First-principles data

At the HSE06 on r2SCAN geometries level, an O atom (bonded to 4 In; 2.81 Å from the defect) at interstitial H (charge -1; as a hydroxyl; nearest metals Zn at 2.4 Å, In at 2.6 Å, In at 2.7 Å, Zn at 2.8 Å and In at 2.9 Å) in non-crystalline In-Zn oxide of metal composition In:Zn = 2:1 (remark: such values missed their lab check; a learned potential made the glass; it may ionize in a larger cell; metals trap two of the electrons, and in HSE06 such forms are almost never as stable as charge +1; includes a lasting rearrangement of the glass) shows a ¹⁷O quadrupolar coupling constant C_Q of -0.81 MHz.
According to r2SCAN, an O atom (bonded to 2 Ga and 1 Zn; 3.36 Å from the defect) at interstitial H (charge -1; as a hydroxyl; nearest metals Ga at 2.5 Å, Zn at 2.5 Å, Ga at 2.6 Å, Ga at 2.7 Å and Ga at 2.9 Å) in non-crystalline Ga-Zn oxide of metal composition Ga:Zn = 5:1 (remark: such values missed their lab check; a learned potential made the glass; metals trap two of the electrons) has a ¹⁷O quadrupolar coupling constant C_Q of 4.60 MHz and a quadrupolar asymmetry parameter η_Q of 0.25.